## copper substituting for silicon at the (211) twin boundary in C11b MoSi2, one solute atom per 0.85 nm²
r²SCAN results
remark: not checked against measurements
segregation energy from a substitutional site in bulk MoSi2 (negative if bound) (most stable site): -1.05 eV